Simulation summary

Ru at the Σ7 (111) twist grain boundary in fcc Cu, substituting for Cu, 2.58 solute atoms per nm²
functional: r²SCAN
remark: the solute's site lies off the boundary plane; the solute changed the boundary's structure
smallest distance between an ruthenium atom and any copper atom: 2.54 angstrom
net Bader charge of the Ru solute atom: -0.24 e
normal expansion relative to the clean grain boundary: 0.03 angstrom